Computed values

Q: What does r2SCAN+rVV10 give for the polar orthorhombic Pca2_1 phase of HfO2 with 12.5% of its cations replaced by Al clustered on neighbouring sites and 3.12% of its O sites vacant for charge compensation (no external stress, supercell composition Hf28Al4O62)?
A: The mean Al charge state from Bader partitioning, positive for electron loss is 2.58 e, the mean Hf charge state from Bader partitioning, positive for electron loss is 2.73 e and the mean O charge state from Bader partitioning, positive for electron loss is -1.40 e.

Q: What does r²SCAN give for Al-Sc divacancy in Al3Sc (space group Pm-3m) (remark: this method missed its lab check on diffusion in compounds)?
A: The effective formation energy at 300 °C and exact stoichiometry is 2.54 eV.